DFT results

Compound & System & Method & Remark & Result \\
\hline
an O vacancy with added H near the interface of amorphous Al2O3 on amorphous InGaZn4O7 & 0.4 Å into the amorphous Al2O3 from interface 2 & HSE06 hybrid DFT & one site in one model; the passivant doesn't stay bonded at the defect; includes a wider rearrangement of the stack; not checked against measurements & binding energy of H relative to a free H atom (positive if bound), charge state +1 before and after binding 3.89 eV \\
defect complex of an indium vacancy and an added hydrogen atom near the a-Al₂O₃/a-In₃GaZn₂O₈ heterointerface & d_int = 2.3 Å (in a-In₃GaZn₂O₈, from interface #1) & r2SCAN meta-GGA & one site in one model; includes a wider rearrangement of the stack; the passivant doesn't stay bonded at the defect; not checked against measurements & detachment energy of hydrogen as a free atom when the Fermi level lies at the valence band edge of amorphous In₃GaZn₂O₈ 4.68 eV \\
an O vacancy with added H near the interface of amorphous Al2O3 on amorphous InGaZnO4 & 2.5 Å into the amorphous InGaZnO4 from interface 2 & HISS & one site in one model; the passivant doesn't stay bonded at the defect; not checked against measurements & binding energy of H relative to a free H atom (positive if bound), Fermi level at the CBM of amorphous InGaZnO₄ 2.39 eV \\
near-interface Sn_Ga with added H in a-SiO₂/a-InGaZnO₄ (model 2) & d_int = 2.5 Å (in a-InGaZnO₄, from interface #1) & r2SCAN meta-GGA & one site in one model; includes a wider rearrangement of the stack; not checked against measurements & detachment energy of hydrogen as a free atom when the Fermi level lies at the valence band edge of amorphous InGaZnO₄ 4.16 eV; Eb(H) at EF = midgap of a-InGaZnO₄ (vs. free H atom, Eb > 0 means bound) 3.40 eV; binding energy of H relative to a free H atom (positive if bound), Fermi level at the CBM of amorphous InGaZnO₄ 2.65 eV \\
a Si dangling bond (backed by three C) with added H near the interface of nitrided SiO2 on the polar faces of 4H-SiC & 0.7 Å into the 4H-SiC from interface 1, the Si face, (0001), of 4H-SiC against nitrided SiO2 & HISS & one site in one model; a lower structure may be missing; the same calculation in HSE06 missed its lab check & binding energy of H relative to a free H atom (positive if bound), charge state 0 before and after binding 3.93 eV; binding energy relative to an isolated H atom (positive if bound) with the Fermi level at the 4H-SiC valence band maximum 2.11 eV; H removal energy referenced to the free atom at EF = (Ec + Ev)/2 of 4H-SiC (positive if bound) 3.93 eV; energy cost of removing the bound H as a free atom with EF at the conduction band edge of 4H-SiC 3.56 eV \\
Ge substituting for In, with H added, near the a-HfO₂/a-In₂O₃ interface & d_int = 3.1 Å (in a-In₂O₃, from interface #1) & HISS & one site in one model; includes a wider rearrangement of the stack; not checked against measurements & detachment energy of hydrogen as a free atom when the Fermi level lies at the valence band edge of amorphous In₂O₃ 6.05 eV; Eb(H) at EF = midgap of a-In₂O₃ (vs. free H atom, Eb > 0 means bound) 4.57 eV; binding energy of H relative to a free H atom (positive if bound), Fermi level at the CBM of amorphous In₂O₃ 3.01 eV \\
N dangling bond (back-bonded to two Si atoms) with added H near the Si₃N₄/Si(001) interface & at a depth of 0.1 Å in the Si from interface 2 & HISS & one site in one model; a lower structure may be missing; the same calculation in HSE06 missed its lab check & binding energy of H relative to a free H atom (positive if bound), charge state 0 before and after binding 4.46 eV; E_bind (isolated H atom reference, EF = E_VBM(Si), > 0 if bound) 4.46 eV; E_bind (isolated H atom reference, EF = EV + Eg/2 of Si, > 0 if bound) 3.94 eV; E_bind (isolated H atom reference, EF = E_CBM(Si), > 0 if bound) 3.24 eV \\
Sn substituting for Ga, with H added, near the a-Al₂O₃/a-InGa₃Zn₂O₈ interface & d_int = 6.3 Å (in a-InGa₃Zn₂O₈, from interface #1) & HSE06 hybrid DFT & one site in one model; not checked against measurements & binding energy of H relative to a free H atom (positive if bound), charge state +1 before and after binding 1.15 eV \\
Al substituting for Zn, with H added, near the a-HfO₂/a-InGaZn₄O₇ interface & d_int = 0.1 Å (in a-InGaZn₄O₇, from interface #1) & HISS & one site in one model; not checked against measurements & detachment energy of hydrogen as a free atom when the Fermi level lies at the valence band edge of amorphous InGaZn₄O₇ 5.92 eV; Eb(H) at EF = midgap of a-InGaZn₄O₇ (vs. free H atom, Eb > 0 means bound) 4.22 eV; binding energy of H relative to a free H atom (positive if bound), Fermi level at the CBM of amorphous InGaZn₄O₇ 2.53 eV \\
O dangling bond (backed by one Si) with added H near the interface of SiO2 on Si(001) (model 3) & d_int = 5.4 Å (in a-SiO₂, from interface #1) & r2SCAN meta-GGA & one site in one model; a lower structure may be missing; the same calculation in HSE06 missed its lab check & E_bind (isolated H atom reference, EF = E_VBM(Si), > 0 if bound) 4.99 eV; E_bind (isolated H atom reference, EF = EV + Eg/2 of Si, > 0 if bound) 4.61 eV; E_bind (isolated H atom reference, EF = E_CBM(Si), > 0 if bound) 4.23 eV \\
trivalent Si (bonded to one Ge, one O and one Si) with added H near the interface of the HfO₂/SiO₂ gate dielectric with strained Si₀.₇₅Ge₀.₂₅(001) lattice-matched to Si & 0.6 Å into the Si₀.₇₅Ge₀.₂₅ from interface 1, its upper (001) face against SiO₂ & r2SCAN meta-GGA & one site in one model; a lower structure may be missing; the same calculation in HSE06 missed its lab check & binding energy of H relative to a free H atom (positive if bound), charge state 0 before and after binding 3.54 eV; binding energy (BE) relative to gas-phase atomic H (EF − E_VBM = 0 in Si₀.₇₅Ge₀.₂₅, positive means bound) 3.54 eV; H removal energy referenced to the free atom at EF = (Ec + Ev)/2 of Si₀.₇₅Ge₀.₂₅ (positive if bound) 3.54 eV; H binding energy relative to the gas-phase atom (positive when bound, electron chemical potential at the Si₀.₇₅Ge₀.₂₅ CBM) 3.54 eV \\
Al substituting for In, with H added, near the a-HfO₂/a-In₃GaZn₂O₈ interface & d_int = 3.3 Å (in a-In₃GaZn₂O₈, from interface #1) & HSE06 hybrid DFT & one site in one model; not checked against measurements & binding energy of H relative to a free H atom (positive if bound), charge state +1 before and after binding 4.70 eV; Eb(H) at EF = midgap of a-In₃GaZn₂O₈ (vs. free H atom, Eb > 0 means bound) 3.74 eV; binding energy of H relative to a free H atom (positive if bound), Fermi level at the CBM of amorphous In₃GaZn₂O₈ 2.61 eV \\